* wurtzite AlN, Hf-Ti pair (Hf(Al)–Ti(Al)), charge -1, spin 3/2, about C1 symmetry, nucleus: Ti with 4 N at 2.07 to 2.18 Å, part of the defect and with the most spin: r2SCAN on HSE06 geometries (remark: transition-metal guests' couplings missed their lab check; the ground state is unsure; the orbital term is left out, and may be large; in a test radical the isotropic part was over 25% off the all-electron value) axial ⁴⁷Ti hyperfine coupling b (A∥ = a + 2b) -3.63 MHz
* β-Si3N4, P-Ti pair (P(Si)–Ti(Si)), charge 0, spin 1/2, about C1 symmetry, nucleus: Ti with 4 N at 1.91 to 1.98 Å, part of the defect and with the most spin: HSE06 hybrid DFT (remark: transition-metal guests' couplings missed their lab check; the orbital term is left out, and may be large) axial ⁴⁷Ti hyperfine coupling b (A∥ = a + 2b) -14.1 MHz
* HfSiO4 [I41/amd], Ti on Hf's site, charge -1, spin 1/2, about D2d symmetry, nucleus: Ti with 8 O at 2.12 to 2.27 Å, part of the defect and with the most spin: r2SCAN on HSE06 geometries (remark: transition-metal guests' couplings missed their lab check; the orbital term is left out, and may be large; in a test radical the isotropic part was over 25% off the all-electron value) axial ⁴⁷Ti hyperfine coupling b (A∥ = a + 2b) 17.6 MHz
* monoclinic ZrO2 [P21/c], substitutional Ti impurity at the Zr site (Ti(Zr)), charge -1, spin 1/2, about C1 symmetry, nucleus: Ti with 7 O at 2.03 to 2.34 Å, part of the defect and with the most spin: DD-PBE0 on HSE06 geometries (remark: transition-metal guests' couplings missed their lab check; the orbital term is left out, and may be large) axial ⁴⁷Ti hyperfine coupling b (A∥ = a + 2b) 16.3 MHz